Computed values

SnPd$_{5}$ (C2/m), (100)-oriented surface, t$_{film}$ = 12.4 Å by DFT (r2SCAN) -> E$_{vac}$ − E$_{F}$ 4.59 eV
GaTi$_{2}$C MAX phase, (11$\bar{2}$0)-oriented surface, t$_{film}$ = 7.6 Å by PET-MAD-S 1.6 (machine-learned potential) -> surface energy 2.50 J/m^2